Relaxed structures from a DFT study of the reaction Ni(CH2CHCH2)2* → Ni(CH2CHCH2)* + CH2CHCH2* on Ni-terminated δ-Ni2Si(100) (axes b < a < c) precovered with 4.8 I per nm²

They can include metastable forms and reference structures, such as a clean host or a free molecule. Learned potentials proposed many of the starting structures, and made any amorphous part.

A slab (I5Ni48Si24), relaxed in rev-vdW-DF2 with the first 32 atoms held:
77
Lattice="10.2355 0 0 -0.551 10.2207 0 0 0 25" pbc="T T F"
Ni 0.311 1.679 6
Ni 7.85 4.234 6
Ni 5.154 6.789 6
Ni 2.457 9.344 6
Ni 4.737 0.949 6.646
Ni 2.041 3.504 6.646
Ni 9.58 6.059 6.646
Ni 6.883 8.614 6.646
Si 9.008 0.055 6.872
Si 6.311 2.61 6.872
Si 3.615 5.165 6.872
Si 0.918 7.72 6.872
Si 2.542 1.332 7.232
Si -0.155 3.887 7.232
Si 7.384 6.443 7.232
Si 4.687 8.998 7.232
Ni 8.507 2.226 7.459
Ni 5.81 4.782 7.459
Ni 3.114 7.337 7.459
Ni 0.417 9.892 7.459
Ni 6.777 0.401 8.104
Ni 4.081 2.956 8.104
Ni 1.384 5.511 8.104
Ni 8.923 8.067 8.104
Ni 0.762 2.154 8.508
Ni 8.3 4.709 8.508
Ni 5.604 7.264 8.508
Ni 2.907 9.819 8.508
Ni 9.268 0.329 9.154
Ni 6.571 2.884 9.154
Ni 3.874 5.439 9.154
Ni 1.178 7.994 9.154
Si 4.995 1.212 9.322
Si 2.296 3.77 9.274
Si 9.841 6.333 9.318
Si 7.132 8.891 9.338
Si 8.754 2.479 9.754
Si 6.044 5.039 9.769
Si 3.351 7.586 9.757
Si 0.645 10.133 9.769
Ni 2.776 1.578 9.906
Ni 0.092 4.153 9.886
Ni 7.629 6.701 9.894
Ni 4.931 9.255 9.932
Ni 4.489 3.389 10.542
Ni 7.235 0.884 10.601
Ni 1.827 5.989 10.624
Ni 9.316 8.499 10.594
Ni 7.899 4.238 11.042
Ni 5.172 6.877 11.046
Ni 2.518 9.368 11.013
Ni 0.31 1.721 11.073
Ni 2.028 3.482 11.482
Ni 4.742 0.932 11.581
Ni 9.592 6.03 11.557
Ni 6.858 8.62 11.587
Si 8.983 0.026 12.03
Si 6.256 2.568 12.002
Si 3.572 5.125 12.007
Si 0.884 7.691 11.993
Si 2.559 1.277 12.211
Si -0.172 3.82 12.161
Ni 5.779 4.762 12.194
Si 7.345 6.399 12.157
Ni 0.408 9.873 12.209
Si 4.639 9.031 12.289
Ni 8.494 2.212 12.443
Ni 3.073 7.308 12.371
Ni 4.014 2.934 12.935
Ni 8.854 7.96 13.039
Ni 6.771 0.369 13.082
Ni 1.352 5.306 13.072
I 7.373 2.5 14.737
I -0.325 6.31 14.731
I 3.46 8.11 14.745
I 2.614 3.778 14.832
I 7.254 8.96 14.781
